DFT results

1. VPt3Zn2 (P4/mmm): DFT-PBEsol formation energy -0.58 eV per atom
2. Sr2MnS2F2 (P-4m2), Cr substituting for Mn, 1 in 4: DFT-PBEsol net spin moment of the cell 1 μB, largest spin moment on one atom 3.802 μB
3. Cd2ZnSeTe2(100) surface (I-4m2), slab thickness = 11.0 Å: DFT-r2SCAN electron affinity 3.87 eV
4. LaInO3(010) surface (P2_1/m), slab thickness = 6.1 Å: DFT-r2SCAN electron affinity 2.37 eV
5. K2PdH6 (Fm-3m): PET-MAD-S 1.6 (machine-learned potential) bulk modulus 18 GPa
6. Ca4Se3(11-20) surface (R-3m), slab thickness = 10.3 Å: DFT-PBEsol (remark: doubtful) density of states within about 0.2 eV of the Fermi level 0.374 states/eV per atom
7. Mg4Au5Al (P4/mmm): HISS computed band gap 0.00 eV
8. Ti3W3Al2(10-10) surface (R32), slab thickness = 10.2 Å: DFT-r2SCAN density of states within about 0.2 eV of the Fermi level 0.924 states/eV per atom
9. Ti5Rh4Pd(110) surface (P4/mmm), slab thickness = 8.2 Å: DFT (LDA) density of states within about 0.2 eV of the Fermi level 0.989 states/eV per atom
10. K2H2SeS (P1): DFT-PBEsol mean distance from S to its nearest neighbour 1.356 Å
11. CdSnSiO5 (C2/c), neutral Cd monovacancy, 48-atom supercell: DD-RSH-CAM (remark: doubtful) computed widest gap near the Fermi level 3.699 eV
12. Ir4Rh (C2/m), Pd replacing Rh, site fraction 1/6: MACE-MPA-0 (machine-learned potential) substitution energy 0.51 eV
13. LaYP2 (P4/mmm), neutral P vacancy (next to 2 La and 4 Y), 32-atom cell: DFT (LDA) density of states within about 0.4 eV of the Fermi level 0.267 states/eV per atom
14. UCoP2 (P4/nmm), (100) surface, 7.3 Å film: DFT (LDA) density of states within about 0.2 eV of the Fermi level 1.774 states/eV per atom, spin polarisation near the Fermi level 49.03 %, largest spin moment on one atom 1.142 μB
15. Cs3Rb2CuBi2 (R-3m): DFT-HSE06 elastic constant C44 3.46 GPa, Poisson's ratio (Hill average) 0.300, longitudinal speed of sound in a polycrystal 2.047 km/s, transverse speed of sound in a polycrystal 1.094 km/s, elastic Debye temperature 102.3 K
16. Mo5Ag2 (I4/mmm): HSE12s (remark: doubtful: the cell's symmetry or starting geometry may have kept it from a lower structure) density of states within about 0.4 eV of the Fermi level 0.680 states/eV per atom
17. CaTlSCl (R3m), ultrathin sheet, number of layers: 1: r2SCAN+rVV10 hole mass (harmonic mean over directions) 5.801 m_e
18. SrAg2Zn (R-3m), (11-20) surface, 9.1 Å film: r2SCAN+SOC work function 3.50 eV
19. Cs2LuAgCl6 (Fm-3m), neutral Ag-on-Cs antisite defect, 40-atom supercell, referenced to the pure elements: r2SCAN+D3(BJ) formation energy 4.66 eV
20. Ni6ZnSn (P-6m2): r2SCAN+rVV10 density of states within about 0.4 eV of the Fermi level 0.828 states/eV per atom, spin polarisation near the Fermi level -43.01 %, largest spin moment on one atom 0.318 μB
21. ScZr2NbC4 (Imma): mBEEF density of states within about 0.4 eV of the Fermi level 0.167 states/eV per atom
22. CoTi2Se4 (C2/m): DFT-r2SCAN magnetic moment 0.16 μB per atom
23. LuPb2(101) surface (I4/mmm), slab thickness = 14.5 Å: r2SCAN+rVV10+SOC density of states within about 0.2 eV of the Fermi level 0.712 states/eV per atom
24. Ga4N3P (Pmn2_1), neutral interstitial Li, 32-atom supercell, referenced to the pure elements: r2SCAN+rVV10 (remark: doubtful: it includes the strain energy of another functional's geometry) formation energy 1.57 eV